First-principles data

| formula | symmetry | case | method | remark | hole mass (harmonic mean over directions) [m_e] |
|---|---|---|---|---|---|
| InBN2 | R3m | at 2.5 GPa | AM05 | - | 0.356 |
| rhombohedral Sc$_{2}$O$_{3}$ (scandia) | R-3c | - | WC | doubtful | 1.530 |